DFT results

Formula, Case, Method, Remark, "log10(k_rev/s⁻¹) at 300 °C, per site at unit coverages", "log10 of the reactive sticking coefficient at 300 °C, neglecting site blocking by the layer"
dissociation step H₂(a) → 2 H(a) over Mo(110) with an adlayer of 1.7 (CH₃)₃CN per nm², 1.75 nm² surface supercell, harmonic transition-state theory on optB88-vdW//rev-vdW-DF2, the same calculation in rev-vdW-DF2 missed its lab check on clean surfaces' barriers, 4.0, 0.0